Simulation summary

## W(110)-(2×1) with 0.5 ML of O in threefold hollow sites, surface W atom (bonded to 2 O, H and 10 W; 1.2 Å below the adsorbate-free surface's top heavy atom; one of 2 alike) beside the adsorbed product of the step H2 → H* + H* (H2 dissociates at a bond to H), surface coverage 0.88 nm⁻²
RPBE ΔSCF on r2SCAN+rVV10 geometries results
remark: its lab check passed, but had no case like this; the product may have lower forms
W 4f7/2 core-level binding energy (CLBE, Fermi-level reference, aligned to one measured peak): 31.77 eV
tungsten 4f7/2 core-electron binding energy shift (ΔCEBE) from the same level in the substrate: 0.38 eV

## bare cubic TaN(100), distorted, W atom (bonded to 6 F, and to N and Ta of the surface) of intact adsorbed WF6, coverage 0.65 per nm²
RPBE ΔSCF on r2SCAN+rVV10 geometries results
remark: its lab check passed, but had no case like this; the thin slab distorts; the surface is metastable, as it has a lower form; a lower magnetic state wasn't used; the slab is probably too thin, so it may be 0.4 eV off; its calibration, in a metal, may not carry over; a bond of the surface opens; less sure for a transition metal in a compound
W 4f7/2 core-level binding energy (CLBE, Fermi-level reference, aligned to one measured peak): 33.38 eV